Computed values

(100)-oriented LuHOSe surface (#11), 10.1 Å film | hybrid DFT (HSE06) | film thickness measured between the outermost atomic centers 8.761 Å | minimum interatomic distance 0.970 Å